crystal; system; functional; remark; result
Pd atom occupying an Ni site in amorphous Ni55W45; mean over sites; r2SCAN meta-GGA; "not checked against measurements; a learned potential made the glass; only 2 sites gave a value; sites were chosen for an easy hop of the host's atom"; binding energy to a neighbouring Ni vacancy (positive if they attract) -0.01 eV
Bi atom occupying an Ni site in amorphous Ni60Nb40; mean over sites; r2SCAN meta-GGA; "not checked against measurements; a learned potential made the glass; only 1 site gave a value; sites were chosen for an easy hop of the host's atom"; "binding energy to a neighbouring Ni vacancy (positive if they attract) 0.49 eV; barrier to hop into a neighbouring Ni vacancy 0.18 eV"
Pt atom occupying an Ni site in amorphous Ni50Ta50; mean over sites; PBEsol on r2SCAN geometries; "not checked against measurements; a learned potential made the glass; only 2 sites gave a value; sites were chosen for an easy hop of the host's atom"; "binding energy to a neighbouring Ni vacancy (positive if they attract) 0.26 eV; barrier to hop into a neighbouring Ni vacancy 1.74 eV"